r²SCAN+rVV10 run on GeS4 [P2_1/c], no spin finished: volume = 26.5 Å3/atom
r²SCAN+rVV10 run on ScGaTe2Se [P6_3/mmc] finished: volume = 28.7 Å3/atom
r²SCAN+rVV10 run on Zn2SnO3(CO3) [P-1] finished: volume = 11.7 Å3/atom
r²SCAN+rVV10 run on CuAl2SbO6 [I4_1/amd] finished: volume = 10.9 Å3/atom
HSE06 run on Zn2AsI [I-42d] finished: volume = 28.0 Å3/atom
r²SCAN+U run on Ti2GeO3 [C2] finished: volume = 13.5 Å3/atom
r²SCAN run on CaZnHf2N4 (calcium zinc hafnium nitride) [C2/m] finished: volume = 12.7 Å3/atom
r²SCAN+rVV10 run on VAu5BeSb3 (vanadium gold beryllium antimonide) [Cm] finished: volume = 19.7 Å3/atom
r²SCAN run on SrRu2Si (strontium ruthenium silicide) [P2_1/m] finished: volume = 22.9 Å3/atom
r²SCAN run on Th11Os14Ta4B2O20 [I4/mmm] finished: volume = 14.8 Å3/atom
r²SCAN run on YTi4N5 (yttrium titanium nitride) [P6_3/mmc] finished: volume = 10.3 Å3/atom
r²SCAN+rVV10 run on Ba3SiO [Pnma] finished: volume = 30.4 Å3/atom